Computed values

When Sr5PbSe6 (space group C2/m) is calculated with r2SCAN+rVV10, the me* is 0.42 m₀.
When Ti11Ni4Ga9 (space group Cmmm, #65) is calculated with r2SCAN, the electric field gradient Vzz at Ni is 2.39 ×10²¹ V/m², the asymmetry parameter of the electric field gradient at Ni is 0.88, the abs(CQ) for Ni is 9.38 MHz and the highest ν_NQR(Ni) is 5.26 MHz.